A Ga atom (bonded to 5 O; to 4 O without the defect; 3.26 Å from the defect) at an O vacancy (charge +2; the missing O was bonded to 2 In and 1 Zn; nearest metals In at 2.5 Å, Zn at 2.6 Å, In at 2.7 Å, Ga at 3.3 Å and Ga at 3.6 Å) in low-density amorphous InGaZnO4 (4.75 g/cm³) was studied in r²SCAN (remark: not checked against measurements; a learned potential made the glass; the structure isn't a minimum in HSE06; includes a lasting rearrangement of the glass; without the cell's charged background, about 0.2 eV higher per unit of positive charge; with the core hole its sign may differ), where its ΔE_B(Ga 1s, initial state) with respect to the pristine-film Ga average equals 0.20 eV and its change in the atom's initial-state Ga 1s binding energy on introducing the defect equals -0.14 eV.